Simulation summary

[RPBE-D3//r2SCAN+rVV10] EtI adsorbed on amorphous SiO2 with 4.1 F per nm², associative (non-dissociative) adsorption at 0.69 nm⁻² (remark: not checked against measurements; one small patch, and a learned potential made the glass; the surface is metastable, as it has a lower form): adsorption energy, negative when adsorption is favourable = -0.46 eV